At the HISS level, a Cr dopant on an In site (Cr_In) in c-In2O3 (In site with O coordination number 6 and average bond distance 2.19 Å, supercell moment 1 μB for charge +2, 2 μB for charge +1) (remark: the host also self-traps holes; such values missed their lab check) shows a vertical hole photoionization energy of the defect in charge state +2 of 2.10 eV.